[PBEsol ΔSCF on r²SCAN geometries] cubic scandium(III) oxide, F_O center, charge -1, atom: Sc with 5 O at 2.04 to 2.26 Å and 1 F at 2.60 Å, 2.6 Å from the defect (remark: such values missed their lab check, which had only other elements): Sc 2p BE shift referenced to the same crystallographic site in the pristine host = -2.02 eV, Sc 2p XPS chemical shift vs. the mean of all scandium sites in the defect-free crystal = -2.04 eV